Task: estimate the AM05 result for Zn incorporated on the Ni sublattice (Zn_Ni) (site 2 of 3) in MnFe3PtNi3 [Imm2] (16.7% Zn-doped).
Answer: density of states within about 0.4 eV of the Fermi energy 1.024 states/eV per atom, spin polarization ratio near the Fermi energy -9.81 %, total spin magnetic moment of the cell 24.23 μB and largest local spin magnetic moment μ_spin 2.772 μB

Q: What does r²SCAN give for Ba2SrGaO [P4/mmm]?
A: The density of states within about 0.4 eV of the Fermi energy is 0.638 states/eV per atom, the VRH shear modulus G is 21.71 GPa, the Young's modulus E in the Hill approximation is 54.55 GPa, the elastic stiffness coefficient c11 is 62.71 GPa, the elastic stiffness coefficient c12 is 15.23 GPa and the elastic stiffness coefficient c13 is 28.37 GPa.

Q: What does GGA-PBEsol give for Cu6InO8 [Fm-3m]?
A: The density of states within about 0.4 eV of the Fermi energy is 0.451 states/eV per atom, the VRH shear modulus G is 40.63 GPa, the Young's modulus E in the Hill approximation is 111.7 GPa, the elastic stiffness coefficient c11 is 202.4 GPa, the elastic stiffness coefficient c12 is 121.8 GPa and the elastic stiffness coefficient c44 is 40.83 GPa.

Task: estimate the HSE result for a neutral vacant Ti site (Va_Ti) (site 1 of 3) in Ti5Al2N3 [R-3m] (40-atom simulation cell).
Answer: density of states within about 0.4 eV of the Fermi energy 0.334 states/eV per atom

Task: estimate the LAK result for Mg3YPd4 [P4/mmm].
Answer: density of states within about 0.4 eV of the Fermi energy 0.382 states/eV per atom

Task: estimate the SOGGA11 result for Sc3NbPd12 [P4/mmm].
Answer: density of states within about 0.4 eV of the Fermi energy 0.469 states/eV per atom

Task: estimate the HSE result for D022 NbPd3.
Answer: density of states within about 0.4 eV of the Fermi energy 0.354 states/eV per atom

Q: What does HSE give for Ni3Ag3Sn2 [Pmm2]?
A: The density of states within about 0.4 eV of the Fermi energy is 0.395 states/eV per atom.

Q: What does r²SCAN give for Mg3AuZn2 [P4/mmm]?
A: The density of states within about 0.4 eV of the Fermi energy is 0.270 states/eV per atom.

Q: What does MS2 give for Sr incorporated on the La sublattice (Sr_La) in Mg2LaAs2 [P-3m1] (substituted fraction x = 1/9)?
A: The density of states within about 0.4 eV of the Fermi energy is 0.320 states/eV per atom.

Q: What does HSE give for a neutral Ru vacancy in Hf3Ru2Ir [P4/mmm] (24-atom cell)?
A: The density of states within about 0.4 eV of the Fermi energy is 0.286 states/eV per atom.

Q: What does HISS give for P incorporated on the S sublattice (P_S) (site 4 of 7) in NbW3S7Te [P3m1] (substituted fraction x = 1/21)?
A: The density of states within about 0.4 eV of the Fermi energy is 0.264 states/eV per atom.